orthorhombic Hf2ZrPdCu2Al3 in No. 38; r²SCAN; unsigned quadrupole coupling constant (QCC) of Zr 32.8 MHz; highest Zr NQR frequency 9.50 MHz; main component Vzz of the EFG tensor at Pd -5.39 ×10²¹ V/m²; Pd quadrupolar asymmetry parameter ηQ 0.17; unsigned quadrupole coupling constant (QCC) of Pd 86.0 MHz; highest Pd NQR frequency 25.6 MHz